{"formula": "Ba₄NZn₄", "sg": "#139", "case": "neutral interstitial Zn (Znᵢ), pure-element reservoirs, 36-atom supercell", "xc": "GGA-PBEsol", "formation energy E_f [eV]": 0.4}